HISS predicts that TiCuAl2 [P4/mmm] (on the lattice of ScCuAl2) has a calculated energy gap of 0.0 eV. HSEsol predicts that ZrV₃N₄ [I4/mmm] has a calculated energy gap of 0.0 eV. DD-RSH-CAM gives Cd5ZnS5Se [P3m1] a calculated energy gap of 2.7 eV. revTPSS gives Ag₂CdPbS₂Se₂ [Fmm2] a calculated energy gap of 0.0 eV. DFT-PBEsol gives Al2GeO5 [Cmcm] a calculated energy gap of 4.0 eV. MS2 predicts that LaPdZnGe2 [I-4m2] (+2% biaxial strain in the (110) plane) has a calculated energy gap of 0.0 eV. HSE12s predicts that Lu3RhNi2 [P4/mmm] (on the lattice of Sc3RhNi2) has a calculated energy gap of 0.0 eV. DFT (LDA) predicts that Heusler ScCu₂In has a calculated energy gap of 0.0 eV. DFT (LDA) predicts that LuScNb₂O₈ [I4̄m2] has a calculated energy gap of 3.5 eV. MS2 predicts that α-ThSi2-type lanthanum digermanide (uniaxially strained by +1.5% along [001]) has a calculated energy gap of 0.0 eV. Experimentally, unstrained LaGe2 (ThSi2 type (tI12), I41/amd) has a band gap of 0 eV (a metal, no gap). DFT (LDA) gives CuPN₂ [I4̄2d] (uniaxially strained by +2.4% along [001]) a calculated energy gap of 1.9 eV. DFT-HSE06 gives YbNi₄Zn [F4̄3m] (cell parameters taken from YbNi₄Au) a calculated energy gap of 0.0 eV.